InGaN2 in P-4m2, +2% biaxial strain in the (110) plane by GGA-PBEsol -> strain perpendicular to the (110) plane -2.526 %
tetragonal InBN2 in P-4m2, No. 115, -1% equibiaxial strain in (110) by GGA-PBEsol -> strain perpendicular to the (110) plane 1.028 %
tetragonal AlBP2 in P-4m2, No. 115, -1.5% equibiaxial strain in (110) by GGA-PBEsol -> strain perpendicular to the (110) plane 1.352 %